DFT results

| Compound | System | Method | Remark | Result |
|---|---|---|---|---|
| gaseous SnMe3(NHMe)⁺ | doublet, cation of: trimethyl(methylamido)tin | ωB97X-D3(BJ) | - | Hirshfeld charge on the Sn atom 0.65 e; Hirshfeld charge on each methyl ligand -0.02 e; Hirshfeld charge on the methylamido ligand 0.40 e; Hirshfeld spin population on the Sn atom 0.02; Hirshfeld spin population on each methyl ligand 0; Hirshfeld spin population on the methylamido ligand 0.95 |
| fluorine-passivated Si(100)-2×1 surface with one fluorine atom on each dimer atom | etch step (*O)(*Si)(*SiF)SiF + HF(g) → (*Si)(*SiF)SiF2···*OH (HF adding across the Si-O back bond; O inserted in one of its back bonds), 1.18 nm² surface cell | RPBE//r2SCAN+rVV10 | not checked against measurements | adsorption energy before reaction (negative if bound) -0.01 eV; reaction energy (from the separated reactants to the product) 0.67 eV; reaction energy (from the separated reactants to the product, at the best site found) 0.50 eV |
| RuO4 adsorbed on fluorinated monoclinic HfO2(-111), with 18.3 F per nm² | coverage 0.76 per nm², intact | rev-vdW-DF2//r2SCAN+rVV10 | not checked against measurements; the surface is metastable, as it has a lower form; a bond of the surface opens | adsorption energy (negative if bound) -0.44 eV |
| am-InGaZnO4 | O atom (bonded to 1 Ga and 3 Zn; 3.43 Å from the defect) at interstitial H (charge -1; as H on metal; nearest metals Zn at 1.8 Å, In at 1.8 Å, In at 2.6 Å, In at 3.2 Å and Ga at 3.3 Å) | HSE06 on r2SCAN geometries | such values missed their lab check; a learned potential made the glass; usually not the lowest form at this charge; includes a lasting rearrangement of the glass | quadrupole coupling C_Q of ¹⁷O -3.44 MHz |
| bare (0001)-oriented Ru | band of the symmetric Ru-O stretch of O bonded to three Ru (2 modes per cell) at the reacting site after the step O2 → O* + O* (O2 dissociates at its O-O bond), cell area 1.0 nm² | r2SCAN+rVV10 | not checked against measurements; the product may have lower forms | infrared intensity (per cell, field normal to the surface) 7.8 km/mol |
| gaseous Hf(NMe2)⁺ | singlet, cation of: (dimethylamido)hafnium | ωB97X-D3(BJ) | - | zero-point energy 2.233 eV |
| amorphous Si3N4 with 4.3 NH2 and 4.3 NH per nm² | reaction N-H* + MoCl5 → N-MoCl4* + HCl at a full inhibitor layer of octylphosphonic acid (bound by OctPO3H2 + NH2* → PC8H18O3* + NH3; 4.3 per nm²), less one molecule per cell,, 1.16 nm² cell, gas at 10 Pa | transition-state theory on r2SCAN+rVV10 | not checked against measurements; a higher saddle may lie on the way; from a constrained structure, not a true saddle; its edge-sharing tetrahedra may be unusually reactive; one patch of a glass that a learned potential made; the reference layer relaxed to a lower form; the slab has a lower form; with estimated vibrations | log10 of the net rate per site in s⁻¹, ignoring competing reactions (250 °C) -30.7; log10 of the net rate per site in s⁻¹, ignoring competing reactions (400 °C) -24.4; log10 of the net rate per site in s⁻¹, ignoring competing reactions (550 °C) -20.3 |
| gaseous SbCl2I | name: dichloroiodoantimony | B2GP-PLYP-D3(BJ)//ωB97X-D3(BJ) | not checked against measurements; probably a little low, as the bonds to iodine come out too short | vertical electron affinity 0.59 eV; anion vertical detachment energy 3.54 eV |